{"compound": "intermetallic MoRh6Ga", "space_group": "P4/mmm", "method": "r2SCAN", "electronic DOS at the Fermi energy [per eV per atom]": 0.68}
{"compound": "Ba2MgNpS5", "space_group": "Cmc21", "method": "r2SCAN+rVV10", "volume per atom [Å3/atom]": 26.4}
{"compound": "intermetallic BaAg2Al4", "space_group": "Cmmm", "method": "r2SCAN", "optical dielectric constant (real part, 633 nm)": -15, "imaginary permittivity ε″ at 633 nm": 22}
{"compound": "Ga2OsO6", "space_group": "P42/mnm", "method": "r2SCAN", "volume per atom [Å3/atom]": 10.2}
{"compound": "intermetallic HfNi15Sn4", "space_group": "P4/mmm", "method": "r2SCAN", "hafnium 5d occupation number per atom": 3.3, "occupied Hf 5d band centre relative to E_F [eV]": -3.07, "nickel 3d occupation number per atom": 8.9, "occupied Ni 3d band centre relative to E_F [eV]": -1.76, "tin 5s occupation number per atom": 1.5, "occupied Sn 5s band centre relative to E_F [eV]": -8.52}
{"compound": "Fr3Li2F5 (francium lithium fluoride)", "space_group": "Fmm2", "method": "r2SCAN", "energy above the convex hull [meV/atom]": 56, "volumetric mass density [g/cm³]": 6.28, "E_form (SOC) [eV per atom]": -2.873}
{"compound": "C5H9NO3", "space_group": "P2_1/c", "method": "r2SCAN+rVV10", "computed lowest direct bandgap [eV]": 5.98}
{"compound": "La2Ir9B6", "space_group": "P6/mmm", "method": "r2SCAN", "B_0 [GPa]": 246}